{"compound": "AlInLi2SSe3", "space_group": "P1", "method": "PET-OMat-S (machine-learned potential)", "formation energy [eV/atom]": -1.0}